First-principles data

Formula & Symmetry & Case & Theory & Remark & Result \\
\hline
W3MoAl2C2 & P3m1 & on the lattice of Nb3MoAl2C2 & HSE03 & - & electronic DOS in a window of about ±0.2 eV centered on the Fermi energy 0.541 states/eV per atom \\
cubic BaFeO3 & Pm-3m & at 3 GPa & DFT-r2SCAN & - & electronic DOS in a window of about ±0.2 eV centered on the Fermi energy 0.128 states/eV per atom; spin polarization near E$_F$ 64.64 %; max. atomic spin moment m$_s$ 3.380 μ_B \\
C40 vanadium disilicide & No. 180 & under uniaxial strain of -2.4% in the [11$\bar{2}$0] direction & OFR2 & - & electronic DOS in a window of about ±0.2 eV centered on the Fermi energy 0.578 states/eV per atom; strain-induced change in total energy 9.305 meV per atom; uniaxial stress (tension positive) -9.736 GPa \\
Ti2WNbC4 & P4mm & - & DFT (LDA) & - & electronic DOS in a window of about ±0.2 eV centered on the Fermi energy 0.353 states/eV per atom \\
Sc$_4$SiSeS$_2$ & No. 10 & - & DFT-r2SCAN & - & electronic DOS in a window of about ±0.2 eV centered on the Fermi energy 0.388 states/eV per atom \\
CaCuGeSi2 & I4mm & - & DFT-HSE06 & - & electronic DOS in a window of about ±0.2 eV centered on the Fermi energy 0.171 states/eV per atom \\
zinc silicide (Zn$_4$Si) & No. 87 & - & DFT-r2SCAN & - & electronic DOS in a window of about ±0.2 eV centered on the Fermi energy 0.277 states/eV per atom; Drude plasma energy ħω_p averaged over directions 10.15 eV; in-plane Drude plasma frequency 10.05 eV; c-axis unscreened plasma energy 10.34 eV; ⟨ρλ⟩ (orientational average) 7.212 10⁻¹⁶ Ω m²; (ρλ)_ab 7.292 10⁻¹⁶ Ω m² \\
intermetallic BaCdPt$_2$Al & No. 119 & - & OFR2 & - & electronic DOS in a window of about ±0.2 eV centered on the Fermi energy 0.461 states/eV per atom \\
Nb4CN3 & Amm2 & - & DFT-HSE06 & - & electronic DOS in a window of about ±0.2 eV centered on the Fermi energy 0.343 states/eV per atom \\
Ba2AuO3 & Immm & - & DFT-PBEsol & - & electronic DOS in a window of about ±0.2 eV centered on the Fermi energy 0.076 states/eV per atom; Hill shear modulus 38.07 GPa; Young's modulus E in the Hill approximation 99.64 GPa; Poisson's ratio (Hill) 0.309; longitudinal sound speed in the polycrystalline material 4.140 km s⁻¹; polycrystalline shear wave velocity 2.178 km s⁻¹ \\
intermetallic Ti$_2$TaNb$_3$ & No. 65 & - & DFT-r2SCAN & - & electronic DOS in a window of about ±0.2 eV centered on the Fermi energy 1.636 states/eV per atom \\
hafnium tin antimonide (Hf$_2$SnSb$_3$) & No. 115 & +2.25% (100) biaxial strain, out-of-plane dimension fixed & N12 & - & electronic DOS in a window of about ±0.2 eV centered on the Fermi energy 0.373 states/eV per atom; strain-induced change in total energy 15.37 meV per atom; mean in-plane stress σ$_∥$ (positive = tensile) 4.745 GPa \\
strontium tantalum nitride (SrTaN$_2$) & No. 166 & - & DFT-r2SCAN & - & electronic DOS in a window of about ±0.2 eV centered on the Fermi energy 0.342 states/eV per atom; mean carrier speed at the Fermi energy 5.713 10⁵ m/s \\
intermetallic La$_2$PtCu & No. 38 & - & DFT-PBEsol & - & electronic DOS in a window of about ±0.2 eV centered on the Fermi energy 0.952 states/eV per atom; mean carrier speed at the Fermi energy 3.483 10⁵ m/s \\
Y4AsBiSb2 & Cmmm & - & DFT-r2SCAN & - & electronic DOS in a window of about ±0.2 eV centered on the Fermi energy 0.114 states/eV per atom \\
HfNbF6 & Fm-3m & - & WC & doubtful: a missing or small moment may come from starting with too little spin, or none & electronic DOS in a window of about ±0.2 eV centered on the Fermi energy 1.227 states/eV per atom \\
Hf$_3$VCN$_3$ & No. 47 & - & DFT (LDA) & doubtful & electronic DOS in a window of about ±0.2 eV centered on the Fermi energy 0.444 states/eV per atom; max. atomic spin moment m$_s$ 1.136 μ_B \\
strontium palladium antimonide (SrPdSb) & No. 194 & - & DFT-HSE06 & - & electronic DOS in a window of about ±0.2 eV centered on the Fermi energy 0.619 states/eV per atom \\
Ti4Ru3Cu & Pmmm & - & DFT-PBEsol & - & electronic DOS in a window of about ±0.2 eV centered on the Fermi energy 0.625 states/eV per atom; Hill shear modulus 74.11 GPa; Young's modulus E in the Hill approximation 198.7 GPa; Poisson's ratio (Hill) 0.341; longitudinal sound speed in the polycrystalline material 6.105 km s⁻¹; polycrystalline shear wave velocity 3.002 km s⁻¹ \\
Ga$_2$GeS & No. 166 & lattice fixed to that of Sc$_2$GeS & r2SCAN+SOC & - & electronic DOS in a window of about ±0.2 eV centered on the Fermi energy 0.438 states/eV per atom; mean carrier speed at the Fermi energy 7.865 10⁵ m/s \\
ruthenium tungsten oxide (RuWO$_5$) & No. 107 & - & DFT-r2SCAN & - & electronic DOS in a window of about ±0.2 eV centered on the Fermi energy 0.360 states/eV per atom; spin polarization near E$_F$ -40.78 %; max. atomic spin moment m$_s$ 0.916 μ_B \\
MnGeAl & P4/nmm & on the lattice of MnCoAl & DFT-PBEsol & - & electronic DOS in a window of about ±0.2 eV centered on the Fermi energy 0.515 states/eV per atom \\
Ca$_2$MnO$_2$Cl$_2$ & No. 139 & - & DFT (LDA) & - & electronic DOS in a window of about ±0.2 eV centered on the Fermi energy 0.334 states/eV per atom; spin polarization near E$_F$ -69.17 %; max. atomic spin moment m$_s$ 3.798 μ_B \\
PtSi$_4$C$_4$Sn & No. 156 & +1.5% biaxial strain parallel to (11$\bar{2}$0) & HSE12s+SOC & - & electronic DOS in a window of about ±0.2 eV centered on the Fermi energy 0.133 states/eV per atom; strain-induced change in total energy 7.120 meV per atom; mean in-plane stress σ$_∥$ (positive = tensile) 6.103 GPa \\
intermetallic ZnNi$_2$In & No. 25 & lattice fixed to that of ZnPt$_2$In & DFT-r2SCAN & - & electronic DOS in a window of about ±0.2 eV centered on the Fermi energy 0.514 states/eV per atom; mean carrier speed at the Fermi energy 5.580 10⁵ m/s \\
intermetallic Ti$_2$CuPdAl$_2$ & No. 12 & - & PBEsol+SOC & - & electronic DOS in a window of about ±0.2 eV centered on the Fermi energy 0.882 states/eV per atom; max. atomic spin moment m$_s$ 0.695 μ_B; maximum on-site orbital magnetic moment (absolute value) 0.007 μ_B \\
intermetallic NbIr$_3$ & No. 221 & under uniaxial strain of +2% in the [110] direction & OFR2 & - & electronic DOS in a window of about ±0.2 eV centered on the Fermi energy 0.391 states/eV per atom; mean carrier speed at the Fermi energy 6.138 10⁵ m/s; strain-induced change in total energy 9.440 meV per atom; uniaxial stress (tension positive) 10.23 GPa \\
MnFe2Ni & R-3m & - & DFT-HSE06 & - & electronic DOS in a window of about ±0.2 eV centered on the Fermi energy 0.374 states/eV per atom; spin polarization near E$_F$ -39.77 %; max. atomic spin moment m$_s$ 3.933 μ_B \\
La2FeSn & R3m & - & LDA (VWN) & not the ground state & electronic DOS in a window of about ±0.2 eV centered on the Fermi energy 1.660 states/eV per atom; mean carrier speed at the Fermi energy 1.331 10⁵ m/s; spin polarization near E$_F$ -43.60 %; max. atomic spin moment m$_s$ 1.957 μ_B \\
intermetallic Ca$_2$In & No. 139 & - & OFR2 & - & electronic DOS in a window of about ±0.2 eV centered on the Fermi energy 0.635 states/eV per atom; mean carrier speed at the Fermi energy 5.876 10⁵ m/s \\
strontium rhodium phosphide (SrRh$_4$P$_3$) & No. 123 & - & DFT-HSE06 & - & electronic DOS in a window of about ±0.2 eV centered on the Fermi energy 0.254 states/eV per atom \\
Nb$_4$AsP$_3$ & No. 5 & +0.75% biaxial strain parallel to (001) & DFT-HSE06 & - & electronic DOS in a window of about ±0.2 eV centered on the Fermi energy 0.083 states/eV per atom; strain-induced change in total energy 2.547 meV per atom; mean in-plane stress σ$_∥$ (positive = tensile) 3.321 GPa \\